formula; symmetry; system; theory; remark; result
Hhfac adsorbed on Rh(100); -; Hhfac: hexafluoroacetylacetone (enol); detailed balance with unit sticking on optB88-vdW//rev-vdW-DF2; the same calculation in rev-vdW-DF2 missed its lab check on binding energies; "base-10 logarithm of the desorption rate constant in s⁻¹ at 200 °C -6.8; base-10 logarithm of the desorption rate constant in s⁻¹ at 300 °C -2.3; base-10 logarithm of the desorption rate constant in s⁻¹ at 400 °C 0.9"
Ni; #225; suspended (111)-oriented film, 0.8 nm in thickness,, 4-layer slab; r²SCAN on rescaled PBEsol geometries; this method missed its lab check on elements' work functions; Φ 4.90 eV
monoclinic HfO₂; -; niobium incorporated on the hafnium sublattice paired with silicon incorporated on the hafnium sublattice, charge -1, spin 1, about C1 symmetry, nucleus: Nb with 7 O at 2.10 to 2.31 Å, part of the defect and with the most spin; DD-PBE0 on HSE06 geometries; -; net spin within the atom's Voronoi cell 1.458 electrons
ZrO₂(1̄11) (monoclinic, fluorinated surface, 18.0 F/nm²); -; "top Zr atom (originally bonded to 6 F; already out on the surface, 6.4 Å from its lattice site) carrying 2 hfac (the surface has 2 F fewer), rebuilt surface geometry, in-plane cell area 1.33 nm²"; r²SCAN+rVV10; "crowded by its periodic images; the surface has many rebuilt forms, and lower ones may exist; the surface is metastable, as it has a lower form"; "q_Bader(Zr) 2.81 e; total net charge on the ligands (Bader) -1.22 e; outward relaxation of the Zr atom -0.17 Å; shortest Zr-surface bond distance, d_min 2.08 Å; number of bonds still linking the Zr atom to the surface 3"
an O vacancy with added 2 F near the interface of amorphous Hf0.5Zr0.5O2 on amorphous SiO2; -; 1.2 Å into the amorphous Hf0.5Zr0.5O2 from interface 1; hybrid DFT (HSE06); "one site in one model; a nearby site is lower; a lower state of another sort isn't counted; a lower structure may be missing; includes a wider rearrangement of the stack; not checked against measurements"; "passivation energy gain relative to 2 free F atoms (positive = bound), for the Fermi level at E_V in a-Hf₀.₅Zr₀.₅O₂ 4.09 eV; −ΔE for the capture of 2 free F atoms, E_F at midgap of a-Hf₀.₅Zr₀.₅O₂ 9.40 eV"
reaction Nb(Cp)* → Nb(cyclo[CCHCHCHCH])* + H* on Si-terminated NbSi2(10-12) precovered with 15.6 Si per nm²; -; cell cross-section 1.53 nm^2; optB88-vdW//rev-vdW-DF2; "the same calculation in rev-vdW-DF2 missed its lab check on clean surfaces' barriers; the layer has a lower arrangement that the search missed; the saddle has no imaginary mode on a rigid slab; the surface itself rearranges; counts from the reactant's rearranged layer; the layer is metastable; the barrier may be too low, as DFT didn't follow the whole path; the saddle is mainly another motion than the bond's breaking"; transition-state energy relative to that on the clean surface, both referenced to the gas phase 0.17 eV
α-cristobalite SiO₂(101) with 4.9 F per nm², after adding 1.2 HF per nm²; -; recoil ejection of H2O from the surface, centre-of-mass kick of H₂O away from the surface along its normal, not covalently bonded, O lying 0.46 Å below the highest atom, 1.63 nm² cell, 0 K; RPBE on r²SCAN geometries; not checked against measurements; frozen-fragment dissociation energy for loss of neutral H₂O -0.07 eV
clean InP(110); -; etch step CF3I(g) → CF3 (on 1 In) + I (on 1 P) (CF3I breaking its C-I bond), 1.47 nm^2 surface supercell; r²SCAN+rVV10; -; "change in zero-point energy from the adsorbed state to the transition state -0.04 eV; ZPE correction to the transition-state energy (vs. separated reactants) -0.03 eV; ZPVE correction to the adsorption energy before reaction 0.01 eV; zero-point vibrational energy correction to the reaction energy, separated reactants to product -0.01 eV"
wurtzite ZnO; -; silver incorporated on the zinc sublattice paired with a zinc-site vacancy, charge 0, spin 1/2, about Cs symmetry, nucleus: O with 4 Zn at 1.98 Å, 2.98 Å from the atom with the most spin; hybrid DFT (HSE06); -; "smallest-magnitude principal value of the ¹⁷O hyperfine tensor 1.41 MHz; ¹⁷O principal hyperfine coupling constant (middle by magnitude) 1.46 MHz; principal component of A(¹⁷O) with the largest absolute value -16.2 MHz; core spin-polarisation contribution to A_iso(¹⁷O) 4.84 MHz"
bond scission of adsorbed WO(C₂H₅)F₃ that gives WO(C₂H₄)F₃* and H* on tungsten (110); -; -; rev-vdW-DF2; this method puts whole depositions too far uphill; surface reaction energy ΔE, each adsorbate in its own cell -0.84 eV
S-covered CoSi₂(111), Si-Co-Si trilayer terminated (12.8 S per nm², starting from the bare surface); -; 1.10 nm^2 surface supercell; r²SCAN+rVV10; a rebuilt layer, which a real surface needn't reach; "mean Bader charge before modification of surface Si bonded to 1 S of the added atoms 0.41 e; mean Bader charge of surface Si bonded to 1 added S, after modification 0.89 e; ⟨d(Si–Co)⟩ of the intact back bonds before modification for surface Si bonded to 1 of the added S atoms 2.264 Å; avg. Si-Co back bond length, modified surface, intact bonds, surface Si with 1 added S 2.263 Å"
hydroxylated hexagonal La₂O₃(0001) (10.0 OH/nm²); -; "N atom (in C4H13N2OZr; bonded to 2 C and Zr; accepting an H bond from O; one of 2 alike) of the adsorbed product of the step O-Zr(NMe2)3* + H2O → O-Zr(NMe2)2(OH)* + HNMe2 (earlier: Zr(NMe2)4 binds at O-H and loses NMe2 as HNMe2), adsorbed at an areal density of 0.83/nm²"; PBEsol ΔSCF on r²SCAN+rVV10 geometries; "not checked against measurements; one of several forms of this termination; the surface is metastable, as it has a lower form; the product may have lower forms; a little less sure, as it converged slowly"; ΔBE(N 1s) relative to N bound to 2 C and Zr in Zr(NMe2)4(g) -1.98 eV
2H-MoS₂ (space group P63/mmc) with Br replacing 1% of the S atoms (3.7×10²⁰ cm⁻³); -; bulk layered, fixed cell of the undoped crystal (r2SCAN+rVV10), periodic neutral dopants, mirror-only m site, SOC excluded; r²SCAN on r²SCAN+rVV10 geometries; "not checked against measurements; another form is close in energy, and other methods may prefer it"; "magnetic moment per impurity atom 1 Bohr magnetons; local magnetization on Br 0.06 Bohr magnetons; magnetic moment μ_NN on the neighbors of Br 0.81 Bohr magnetons"
BN; #216; magnesium incorporated on the boron sublattice paired with magnesium incorporated on the boron sublattice, charge -1, spin 1/2, about C2v symmetry, nucleus: N with 4 B at 1.55 to 1.57 Å, 5.15 Å from the atom with the most spin, mean of 2 alike; r²SCAN on HSE06 geometries; -; "C_Q(¹⁴N) -0.22 MHz; net spin within the atom's Voronoi cell 0.016 electrons"
PtAl2; Fm-3m; antisite disorder, long-range order parameter 0.00, where 1 is ordered and 0 random; LDA on PBEsol geometries; "the lattice partly rebuilt itself on relaxing; a cell changed shape, which a film might not allow"; "DOS at E_F 0.29 states/(eV atom); per-atom energy increase over the pristine crystal 0.246 eV per atom"
3C-SiC; #216; molybdenum incorporated on the silicon sublattice, 3C polytype, charge +1, spin 1/2, about D2d symmetry, nucleus: Si with 4 C at 1.88 to 1.89 Å, 6.18 Å from the atom with the most spin, mean of 8 alike; DD-PBE0 on HSE06 geometries; -; net spin within the atom's Voronoi cell 0.001 electrons
the transition state of the gas-phase ligand exchange SiCl(CH2CH3)2(CH3) + Zn(C2H5)2 → SiCl(CH2CH3)3 + Zn(C2H5)(CH3); -; singlet path; ωB97X-D3(BJ); -; "r(Zn–C) for the bond being formed 2.03 Å; MBO(Zn···C) for the bond being formed 0.70"
VAl₃; #139; carbon interstitial paired with a vanadium-site vacancy, tetragonal D0_22-ordered, space group I4/mmm (No. 139); DFT (r2SCAN); probably only metastable against splitting into two defects; "defect relaxation volume (256-site supercell) 6.1 Å^3; shortest defect–Al distance 1.95 Å; distance from the C defect atom to the center of the vacant site 1.85 Å"
clean Mo(110) single-crystal surface; -; ordered monolayer of the carboxylic acid C7H5F9O2 (R-COOH → RCOO* + ½ H2, R = 1H,1H,2H,2H-perfluorohexyl); r²SCAN+rVV10 on rev-vdW-DF2 geometries; "not checked against measurements; a small difference, which magnifies errors; at one density or more, a carboxylate has bent over, and binds through its carbon too"; "reaction energy per additional molecule as coverage goes from 2.38 to 2.86 nm⁻² (negative if favourable) -2.6 eV; reaction energy per additional molecule as coverage goes from 2.86 to 3.58 nm⁻² (negative if favourable) -3.4 eV"
Si(100)-(2×1), with one H on each dimer atom; -; etch step Br2(g) → Br (held as an anion, near the surface but with no covalent bond to it) + Br (on a further Si and its neighbour Si), with the surface's Si-Si parted (the first reaction of Br2 near the Si-Si dimer bond of (*Si)2(*SiH)SiBr), 1.18 nm² cell; transition-state theory on rev-vdW-DF2//r²SCAN+rVV10; "r2SCAN+rVV10 missed its lab check on barriers; another bond may react more easily"; "log base 10 of the number of barrier crossings per second per open site from the gas at 25 °C and 1 Torr 4.0; log base 10 of the number of barrier crossings per second per open site from the gas at 250 °C and 1 Torr 3.2; log base 10 of the number of barrier crossings per second per open site from the gas at 600 °C and 1 Torr 2.9; log10 k (k in s⁻¹, reaction from the adsorbed state, 25 °C) 7.7; log10 k (k in s⁻¹, reaction from the adsorbed state, 250 °C) 9.7; log10 k (k in s⁻¹, reaction from the adsorbed state, 600 °C) 10.8"
amorphous GaZnO_x (Ga/Zn = 5/1); -; "Ga atom (with a share of the trapped electrons; neighbours O at 1.86, 1.90 and 1.95 Å; nearest metal Ga at 2.46 Å; 1.48 Å from the defect) at an O vacancy with one H 2.1 Å away (charge -1; as H on metal; the missing O was bonded to 3 Ga; the metals nearest to the vacant site are Ga at 1.5 Å, Ga at 1.7 Å, Ga at 2.5 Å, Ga at 3.5 Å and Zn at 3.5 Å)"; DFT (r2SCAN); "such values missed their lab check; a learned potential made the glass; metals trap two of the electrons; the sign means little, as η is near 1"; "gallium-71 quadrupolar coupling C_Q 18.5 MHz; EFG tensor asymmetry 0.90"
Pca2₁ HfO₂ with Si on 3.12% and Ce on 3.12% of the cation sites; -; relaxed lattice parameters and positions (zero stress), one Hf₃₀SiCeO₆₄ SQS, no configurational averaging; r²SCAN+rVV10; not checked against measurements; mean optical dielectric constant 4.77
cyclo-CH₂CH₂CH₂CH₂CH₂CH₂CHCH adsorbed on Ir(100); -; -; r²SCAN+rVV10//rev-vdW-DF2; the same calculation in rev-vdW-DF2 missed its lab check; "E_ad (negative = bound) -2.38 eV; ΔE_form (ref. CH₄(g) and H₂(g)) 5.35 eV"
isolated Rh adatom at the B-type step (triangular microfacet) on Al(111); -; -; transition-state theory on RPBE with r²SCAN+rVV10's prefactor; "the same calculation in r2SCAN+rVV10 missed its lab check on barriers; the adatom is metastable, as it's lower once it enters or rearranges the surface; the prefactor is assumed, and may be tenfold off; only a scale, as the barrier is under 3 kT"; "exchange-mediated step-descent rate per path, 25 °C 9.1e+11 s⁻¹; exchange-mediated step-descent rate per path, 100 °C 1.2e+12 s⁻¹; exchange-mediated step-descent rate per path, 250 °C 1.5e+12 s⁻¹; exchange-mediated step-descent rate per path, 400 °C 1.7e+12 s⁻¹"
F-modified m-ZrO₂(001) with 7.5 nm⁻² bridge-bonded F, after 2:1 F-for-O substitution of 1.9 O nm⁻²; -; 1.07 nm^2 surface supercell; r²SCAN+rVV10; a rebuilt layer, which a real surface needn't reach; "mean net atomic charge (Bader) of added F with 1 Zr neighbours -0.67 e; r(F-Zr), average bond length for added F atoms bonded to 1 Zr 1.901 Å"
hydroxylated (001) surface of anatase TiO₂ with 4.7 terminal OH groups per nm²; -; "surface Ti atom (bonded to 4 O, and to O of the adsorbate; 1.5 Å below the adsorbate-free surface's top heavy atom) beside the adsorbed product of the step OH* + EtOH → OEt* + H2O, adsorbed at an areal density of 0.78/nm²"; r²SCAN+rVV10; "the real surface's full reconstruction is left out; the product may have lower forms"; "smallest bond length d(Ti–O) 1.77 Å; d_max(Ti–O) 2.03 Å; titanium–oxygen bond distance to the adsorbate 1.82 Å"
the third transition state in the aqueous cleavage of the Si-Ge bond of SiH2(GeH3)-GeH3 (a cluster model of SiGe) by HF2⁻; -; "2 further explicit waters, etchant at 1 mol/L, associative path; at this point: Si-F forms and 2 H transfers"; B3LYP-D4/C-PCM; -; "r(Si–Ge_leaving) 4.275 Å; imaginary-mode frequency ν_i (magnitude) 275 cm⁻¹; bond-forming Si–F distance 2.193 Å; angle θ between the incipient bond and the bond to the leaving group (LG) 79 degrees"
clean MgO(100) surface; -; ordered monolayer of the thiol C4H10S (R-SH → RS* + H*, R = butyl, H* on a surface anion), packing density 4.55 molecules/nm², 2 per supercell; rev-vdW-DF2; "this kind of calculation missed its lab check; such changes were mostly too negative; protons moved, so the layer isn't quite the equation's product"; work function change upon coating (vacuum level shift, no band bending) 0.63 eV
elementary step TiI₄(ads) + SiI₃(ads) → TiI₃(ads) + SiI₄(ads) on Si/Ti-terminated C54 TiSi₂(131) (a < b < c axis setting); -; -; RPBE//rev-vdW-DF2; "only an estimate, as no saddle converged; a reactant or product has no intact minimum"; activation barrier with respect to the separately adsorbed reactants 1.21 eV
elementary step Al(CH₃)₂Cl* → Al(CH₃)₂* + Cl* on the Al termination of Al₃Ta(110) at 7.2 nm⁻² Br precoverage; -; cell cross-section 1.4 nm^2; rev-vdW-DF2; "this method missed its lab check on clean surfaces' barriers; the layer has a lower arrangement that the search missed; the surface itself rearranges; counts from the reactant's rearranged layer; may include a further rebuilding of the surface; any barrier to entering the layer is left out"; transition-state level on the energy profile, with the gas-phase reactant as zero 0.05 eV
nonpolar orthorhombic Pbcn polymorph of HfO₂ at cation fractions of 6.25% Sr and 6.25% W; -; relaxed lattice parameters and positions (zero stress), one Hf₂₈Sr₂W₂O₆₄ SQS, no configurational averaging; DFT (PBEsol); not checked against measurements; E − E_Pca2_1 32.7 meV per formula unit
gaseous Co(CO)(NO)(CNMe); -; name: carbonyl(methyl isocyanide)(nitrosyl)cobalt; CCSD(T)//ωB97X-D3(BJ); -; VIE 6.94 eV